Calculated properties

O₉P₂Ti₂ [P-1, #2], electrons in the conduction band by r²SCAN with spin–orbit coupling (remark: The electrons are so heavy that they may hop rather than move in bands, which the calculation assumes) → thermoelectric power at 300 K and a carrier density of 1e+18 cm⁻³ -772 uV/K, thermoelectric power at 300 K and a carrier density of 1e+19 cm⁻³ -574 uV/K, thermoelectric power at 300 K and a carrier density of 1e+20 cm⁻³ -376 uV/K, thermoelectric power at 300 K and a carrier density of 1e+21 cm⁻³ -187 uV/K
potassium tetrahydrogallate [Pnma, #62], electrons in the conduction band by HSE06 with spin–orbit coupling → thermoelectric power at 300 K and a carrier density of 1e+18 cm⁻³ -635 uV/K, thermoelectric power at 300 K and a carrier density of 1e+19 cm⁻³ -438 uV/K, thermoelectric power at 300 K and a carrier density of 1e+20 cm⁻³ -249 uV/K, thermoelectric power at 300 K and a carrier density of 1e+21 cm⁻³ -91 uV/K
tricalcium tungstate [C2/m, #12], hole transport by r²SCAN with spin–orbit coupling (remark: The holes are so heavy that they may hop rather than move in bands, which the calculation assumes) → thermoelectric power at 300 K and a carrier density of 1e+18 cm⁻³ 815 uV/K, thermoelectric power at 300 K and a carrier density of 1e+19 cm⁻³ 617 uV/K, thermoelectric power at 300 K and a carrier density of 1e+20 cm⁻³ 418 uV/K, thermoelectric power at 300 K and a carrier density of 1e+21 cm⁻³ 220 uV/K
La₂MoO₆ [I-42m, #121], electrons in the conduction band by r²SCAN with spin–orbit coupling → thermoelectric power at 300 K and a carrier density of 1e+18 cm⁻³ -780 uV/K, thermoelectric power at 300 K and a carrier density of 1e+19 cm⁻³ -582 uV/K, thermoelectric power at 300 K and a carrier density of 1e+20 cm⁻³ -384 uV/K, thermoelectric power at 300 K and a carrier density of 1e+21 cm⁻³ -189 uV/K
BKMgO₃ [P2₁3, #198], hole transport by HSE06 with spin–orbit coupling (remark: The holes are so heavy that they may hop rather than move in bands, which the calculation assumes) → thermoelectric power at 300 K and a carrier density of 1e+18 cm⁻³ 793 uV/K, thermoelectric power at 300 K and a carrier density of 1e+19 cm⁻³ 595 uV/K, thermoelectric power at 300 K and a carrier density of 1e+20 cm⁻³ 396 uV/K, thermoelectric power at 300 K and a carrier density of 1e+21 cm⁻³ 192 uV/K
BaZn2O3 [Immm], electrons by HSE06 with spin–orbit coupling → thermoelectric power at 300 K and a carrier density of 1e+18 cm⁻³ -348 uV/K, thermoelectric power at 300 K and a carrier density of 1e+19 cm⁻³ -164 uV/K, thermoelectric power at 300 K and a carrier density of 1e+20 cm⁻³ -47 uV/K
Ge2SeS3 [Cm], electrons by HSE06 with spin–orbit coupling → thermoelectric power at 300 K and a carrier density of 1e+18 cm⁻³ -423 uV/K, thermoelectric power at 300 K and a carrier density of 1e+19 cm⁻³ -230 uV/K, thermoelectric power at 300 K and a carrier density of 1e+20 cm⁻³ -79 uV/K, thermoelectric power at 300 K and a carrier density of 1e+21 cm⁻³ -36 uV/K
BiInS₄Zn [Imma, #74], hole transport by r²SCAN with spin–orbit coupling (remark: The undoped crystal's own electrons and holes change the coefficient by 10 μV/K or more up to 10¹⁹ per cm³ at 900 K, and the second set's often at heavier doping and lower temperature too. Those values hang on the gap, and on giving electrons and holes the same relaxation time. r2SCAN usually makes a gap too narrow. HSE06 gives these bands a gap of 1.20 eV) → thermoelectric power at 300 K and a carrier density of 1e+18 cm⁻³ 646 uV/K, thermoelectric power at 300 K and a carrier density of 1e+19 cm⁻³ 449 uV/K, thermoelectric power at 300 K and a carrier density of 1e+20 cm⁻³ 260 uV/K, thermoelectric power at 300 K and a carrier density of 1e+21 cm⁻³ 88 uV/K
monoclinic Cu₂S₃Si, electrons in the conduction band by HSE06 with spin–orbit coupling → thermoelectric power at 300 K and a carrier density of 1e+18 cm⁻³ -557 uV/K, thermoelectric power at 300 K and a carrier density of 1e+19 cm⁻³ -361 uV/K, thermoelectric power at 300 K and a carrier density of 1e+20 cm⁻³ -181 uV/K, thermoelectric power at 300 K and a carrier density of 1e+21 cm⁻³ -53 uV/K
Ag₄P₁₀Sn [R3m, #160], electrons in the conduction band by HSE06 with spin–orbit coupling → thermoelectric power at 300 K and a carrier density of 1e+18 cm⁻³ -52 uV/K, thermoelectric power at 300 K and a carrier density of 1e+19 cm⁻³ -97 uV/K, thermoelectric power at 300 K and a carrier density of 1e+20 cm⁻³ -28 uV/K
Cr₂Li₂N₈OSr₆ [P-1, #2], electrons in the conduction band by r²SCAN with spin–orbit coupling → thermoelectric power at 300 K and a carrier density of 1e+18 cm⁻³ -616 uV/K, thermoelectric power at 300 K and a carrier density of 1e+19 cm⁻³ -418 uV/K, thermoelectric power at 300 K and a carrier density of 1e+20 cm⁻³ -227 uV/K, thermoelectric power at 300 K and a carrier density of 1e+21 cm⁻³ -85 uV/K
FePSe [P2₁/c, #14], hole transport by r²SCAN with spin–orbit coupling (remark: The undoped crystal's own electrons and holes change the coefficient by 10 μV/K or more up to 10¹⁹ per cm³ at 900 K, and the second set's often at heavier doping and lower temperature too. Those values, of which some even have their sign reversed, hang on the gap, and on giving electrons and holes the same relaxation time. r2SCAN usually makes a gap too narrow) → thermoelectric power at 300 K and a carrier density of 1e+18 cm⁻³ 788 uV/K, thermoelectric power at 300 K and a carrier density of 1e+19 cm⁻³ 589 uV/K, thermoelectric power at 300 K and a carrier density of 1e+20 cm⁻³ 392 uV/K, thermoelectric power at 300 K and a carrier density of 1e+21 cm⁻³ 200 uV/K